DFT results

At the HSE level, Ra2GeO4 (100) (I4/mmm) (10.1 Å thin film) shows a surface energy of 0.85 J/m².
At the r²SCAN level, LaAuSi (P63/mmc) shows a density of states within about 0.4 eV of the Fermi level of 0.481 states/eV per atom.
At the GGA-PBEsol level, a (001)-oriented slab of MoNiB2 (approximately 13 Å thick, indexed in the ordered unit cell, with Co on the outermost Ni sites) shows a density of states within about 0.2 eV of the Fermi level of 0.452 states/eV per atom, a spin polarisation near the Fermi level of -15.64 % and a largest spin moment on one atom of 0.398 μB.
Measurements on undoped MgTiO3 (geikielite, R-3) find a band gap of 3.7 eV. At the PBEsol+U level, a substitutional Ga impurity at the Ti site in geikielite (MgTiO3) (R-3) (1 out of 8) shows a calculated widest gap near the Fermi level of 3.826 eV and a calculated gap between filled and empty levels of 0.000 eV.